Computed values

Ag5InF8 [I-4, tetragonal] by GGA-PBEsol (remark: without LO-TO splitting) => highest-frequency Γ mode without LO–TO splitting 403 cm-1
NaRa2O6Cl [Fm-3m, cubic] by DFT-LDA (remark: doubtful) => orientationally averaged electronic relative permittivity ε_r,∞ 4.100, mean long-wavelength refractive index 2.025
Pt3RhCu2Al6 [I4mm, tetragonal], biaxial ε_∥ = -1%, (001) plane by HSE => calculated band gap 0.00 eV
aluminum monoxycarbide (Al2CO) [P-4m2, tetragonal] by r2SCAN+rVV10 (remark: doubtful: it includes the strain energy of another functional's geometry) => relative energy E_rel (reference: R-3m structure) 26.63 meV/atom